First-principles data

r2SCAN meta-GGA predicts that Hg6Se4TeS in C222 (on the lattice of Cd6Se4TeS) has a mean distance to the closest neighbouring atom of 2.625 Å and an average of the 4 shortest interatomic distances from the Hg site of 2.672 Å.
r2SCAN meta-GGA predicts that Hg6ZnCd5Se4Te8 in Fmm2, orthorhombic (sheared by +3.6% between the [100] and [010] axes) has a mean distance to the closest neighbouring atom of 2.732 Å, a minimum distance from Hg to its nearest neighbors of 2.708 Å and a distance from mercury to the furthest atom in its first coordination sphere of 2.837 Å.
r2SCAN meta-GGA predicts that BaNi3Si in P4/nmm, tetragonal (with the lattice vectors of BaAu3Si) has a mean distance to the closest neighbouring atom of 2.589 Å and an average Ni-site bond length (first coordination sphere) of 2.466 Å.
r2SCAN meta-GGA predicts that Zr2RuGe2 in P4/mbm, tetragonal (+1% [110] uniaxial strain, lateral dimensions fixed) has a mean distance to the closest neighbouring atom of 2.598 Å, a minimum distance from Zr to its nearest neighbors of 2.712 Å and a distance from zirconium to the furthest atom in its first coordination sphere of 3.412 Å.
DFT (PBEsol) predicts that Pt2FeNi2Si2 in C2/m, monoclinic (spiral order, spins rotating in 120° steps) has a mean distance to the closest neighbouring atom of 2.358 Å.
r2SCAN meta-GGA gives Al7PAs2Sb4 in R3m, rhombohedral (with the lattice vectors of Ga7PAs2Sb4) a mean distance to the closest neighbouring atom of 2.514 Å and an average of the 4 shortest interatomic distances from the Al site of 2.564 Å.
r2SCAN+D3(BJ) predicts that TiNAt in Pmmn, orthorhombic (with the lattice vectors of HfNAt) has a mean distance to the closest neighbouring atom of 2.368 Å and an average of the 4 shortest interatomic distances from the Ti site of 2.071 Å.
r2SCAN meta-GGA gives Ag2CuAlTe4 in I-4 (on the lattice of Ag2CuAlSe4) a mean distance to the closest neighbouring atom of 2.433 Å and an average of the 4 shortest interatomic distances from the Te site of 2.492 Å.
HSE06 hybrid DFT gives Li2BaCrO4 in I-42m, tetragonal (with the lattice vectors of Li2SrCrO4) a mean distance to the closest neighbouring atom of 1.919 Å and an average of the 8 shortest interatomic distances from the Ba site of 2.636 Å.
r2SCAN meta-GGA gives Ba2AuN in Cmcm, orthorhombic ((001) biaxial strain, ε∥ = +2%, ε⊥ = 0) a mean distance to the closest neighbouring atom of 2.888 Å, a minimum distance from N to its nearest neighbors of 2.745 Å and a distance from nitrogen to the furthest atom in its first coordination sphere of 2.869 Å.
HSE06 hybrid DFT predicts that GaAl3BN5 in R3m, rhombohedral (with the lattice vectors of InAl3BN5) has a mean distance to the closest neighbouring atom of 1.834 Å and an average of the 4 shortest interatomic distances from the Ga site of 1.954 Å.
DFT (PBEsol) gives Lu3Bi3Al2N in Fmm2, orthorhombic (with the lattice vectors of Lu3Sc3Al2N) a mean distance to the closest neighbouring atom of 2.457 Å and an average Bi-site bond length (first coordination sphere) of 2.427 Å.